First-principles data

| crystal | case | functional | remark | result |
|---|---|---|---|---|
| OH-covered SiO2 (0001) surface (α-quartz model) with 9.7 silanediol-type hydroxyls per nm², counted as OH | etch step (*O)2SiF2 + HF(g) → (*O)SiF3 + *OH (HF breaking the Si-O back bond, with a neighbouring group of the surface as the proton's relay), 1.44 nm² surface cell | r2SCAN+rVV10 | not checked against measurements | adsorption energy of the reactant in the initial state, negative when bound -0.57 eV; ΔE from the separated reactants to the product -0.07 eV; reaction energy ΔE = E(product) − E(separated reactants), most favorable site found -0.45 eV |
| hydroxylated β-Ga2O3(010) with a terminal-OH coverage of 5.8 per nm² and a bridging-OH coverage of 5.8 per nm² | reaction O-GaMe2* + H2O → O-GaMe(OH)* + CH4 (co-reactant's ligand exchange; following O-H* + GaMe3 → O-GaMe2* + CH4; the grafted Ga is bonded to one O and one OH of the surface), 1.37 nm² surface cell | r2SCAN+rVV10 | not checked against measurements | ΔE_ads before reaction (negative if bound) -0.97 eV; reaction energy from separated reactants to separated products -1.08 eV; reaction energy from separated reactants to separated products, best site found -1.77 eV; reaction energy excluding product desorption (separated reactants to adsorbed products) -1.22 eV; product desorption energy 0.14 eV |
| Si(100)-2×1 with the dangling bond of every dimer atom saturated by one F | etch step (*O)2(*SiF)SiF + HF(g) → (*O)(*SiF)SiF2 + *OH (HF breaking the Si-O back bond; O inserted in two of its back bonds), 1.18 nm² surface cell | RPBE//r2SCAN+rVV10 | not checked against measurements | energy of adsorption before reaction (negative = favourable) 0.09 eV; reaction energy ΔEr (product relative to isolated reactants) -0.22 eV |
| (000-1)-oriented 4H-SiC with an otherwise H-saturated surface | reaction H(g) + CH3* → CH4(g) (abstraction by a radical) at a surface C atom, hydrogen attached to an adjacent carbon atom, in-plane cell area 0.98 nm² | RPBE//r2SCAN+rVV10 | not checked against measurements | pre-reaction adsorption energy (negative = energetically favorable) 0.03 eV; reaction energy from separated reactants to separated products -1.45 eV; energy change on going from infinitely separated reactants to surface-bound products, before any desorb -1.37 eV; gaseous product desorption energy -0.08 eV |
| Ge(110) surface covered with adsorbed hydrogen | reaction SiH3(g) + H* → SiH4(g) (abstraction by a radical) at a surface Ge atom, 1.36 nm² surface cell | RPBE//r2SCAN+rVV10 | not checked against measurements; the surface has already gained unpaired spins | ΔE_ads before reaction (negative if bound) 0.26 eV |
| β-phase ZrF4(100) with a single added ZrF4 unit | ligand transfer F* + Al(CH3)3 → CH3* + AlF(CH3)2, which hands CH3 to the added Zr atom (originally bonded to 6 F), 1.54 nm² surface cell | ωB97M-V//r2SCAN+rVV10 | not checked against measurements | adsorption energy of the reactant in the initial state, negative when bound -1.27 eV; E(adsorbed products) − E(separated reactants) -1.58 eV; energy of reaction from isolated reactants to desorbed products, with the surface in its most stable structure found 0.27 eV |
| Cl-terminated Si0.5Ge0.5(100)-(2×1) surface with one Cl per dimer atom | etch step (*Ge)(*Si)SiCl2 + HCl(g) → (*Ge)SiCl3 + *SiH (HCl breaking the Si-Si back bond; once the site has reacted with 1 Cl2), 1.22 nm² surface cell | HSE06-D3(BJ)//r2SCAN+rVV10 with a ωB97M-V cluster correction | not checked against measurements; includes the strain of a crowded layer; one random arrangement of the alloy | adsorption energy of the reactant in the initial state, negative when bound -0.17 eV; ΔE from the separated reactants to the product -1.20 eV |
| clean InN (10-10) | reaction In(CH3)3(g) → In(CH3)2* + CH3* (dissociative adsorption; In(CH3)2 goes to the N atom and CH3 to the In atom) at two bonded surface atoms (bare In and bare N), 1.61 nm² surface cell | rev-vdW-DF2//r2SCAN+rVV10 | not checked against measurements | ΔE_ads before reaction (negative if bound) -1.62 eV; ΔE_rxn from the separated reactants to the product -2.27 eV |
| fluorinated monoclinic HfO2(-111) surface at a F coverage of 18.3 nm⁻² | ligand transfer F* + BBr3 → Br* + BFBr2, which hands Br to a top Hf atom (originally bonded to 5 F and 3 O), 1.31 nm² surface cell | rev-vdW-DF2//r2SCAN+rVV10 | not checked against measurements; the starting site has a lower form; the surface is metastable, as it has a lower form | adsorption energy of the reactant in the initial state, negative when bound -0.34 eV; energy of reaction from isolated reactants to desorbed products, with the surface in its most stable structure found -0.17 eV |
| OH-terminated α-Al2O3(0001) with a bridging-OH coverage of 15.3 per nm² | reaction O-AlMeCl* + H2O → O-AlCl(OH)* + CH4 (co-reactant's ligand exchange; following O-H* + AlMe2Cl → O-AlMeCl* + CH4; the grafted Al is bonded to one O and two OH of the surface), 1.37 nm² surface cell | RPBE//r2SCAN+rVV10 | not checked against measurements | ΔE_ads before reaction (negative if bound) -0.24 eV; reaction energy from separated reactants to separated products -1.78 eV; reaction energy excluding product desorption (separated reactants to adsorbed products) -1.70 eV; product desorption energy -0.08 eV |
| β-Si3N4(0001) with 6.0 NH2 and 6.0 NH per nm² | reaction N-H* + B2H6 → N-B2H5* + H2 (first ligand exchange), 1.50 nm² cell | rev-vdW-DF2//r2SCAN+rVV10 | not checked against measurements | ΔE_ads before reaction (negative if bound) -0.30 eV; reaction energy from separated reactants to separated products, best site found -1.29 eV |
| unpassivated monoclinic WO3(001) surface | reaction MoO2Cl2 → MoO2Cl* + Cl* (dissociative adsorption), 1.08 nm² surface cell | RPBE//r2SCAN+rVV10 | not checked against measurements | ΔE_ads before reaction (negative if bound) 0.25 eV; ΔE_rxn from the separated reactants to the product 1.07 eV |
| ZnF2 (110) surface | ligand transfer F* + AlCl(CH3)2 → CH3* + AlFCl(CH3), which hands CH3 to a top Zn atom (originally bonded to 5 F), 1.65 nm² surface cell | rev-vdW-DF2//r2SCAN+rVV10 | not checked against measurements | adsorption energy of the reactant in the initial state, negative when bound -1.77 eV; reaction energy from the separated reactants to the separated products 0.13 eV; E(adsorbed products) − E(separated reactants) -1.79 eV; E_des of the gaseous product 1.92 eV; energy of reaction from isolated reactants to desorbed products, with the surface in its most stable structure found -0.20 eV |
| AlN(10-10) passivated with one NH2 group per top-layer Al and one H atom per top-layer N | reaction NH2* + aniline → NHPh* + NH3 (surface group's replacement), 0.93 nm² supercell | HSE06-D3(BJ)//r2SCAN+rVV10 | not checked against measurements | pre-reaction adsorption energy (negative = energetically favorable) -0.70 eV; reaction energy from separated reactants to separated products -0.32 eV; overall reaction energy at the most favourable site found (isolated reactants → isolated products) -0.39 eV; energy change on going from infinitely separated reactants to surface-bound products, before any desorb 0.81 eV |
| CuCl(110) | ligand transfer Cl* + Hacac → acac* + HCl, which hands acac to a top Cu atom (originally bonded to 3 Cl), 1.60 nm² cell | r2SCAN+rVV10 | not checked against measurements; the whole slab distorted, so it may not be the real surface | adsorption energy of the reactant in the initial state, negative when bound -0.91 eV; E(adsorbed products) − E(separated reactants) 0.60 eV; energy of reaction from isolated reactants to desorbed products, with the surface in its most stable structure found 0.63 eV |
| clean anatase TiO2 (101) slab | etch step *Ti + *OH + HCl(g) → *Ti-Cl + H2O(g) (HCl turning OH into H2O; once the site has reacted with 1 HCl), 1.16 nm² surface cell | r2SCAN+rVV10 | not checked against measurements | adsorption energy of the reactant in the initial state, negative when bound -0.74 eV; reaction energy from the separated reactants to the separated products 0.06 eV; E(adsorbed products) − E(separated reactants) -0.70 eV; E_des of the gaseous product 0.76 eV |